Computed values

With ωB97M-V//ωB97X-D3(BJ), we obtain for the gas-phase ion-pair formation e⁻ + CuCp(OH) → Cu(OH)⁻ + Cp⁺ + e⁻ (remark: not checked against measurements; the double hybrid and the other functionals disagree) a 0 K thermochemical limit for the reaction of 9.48 eV.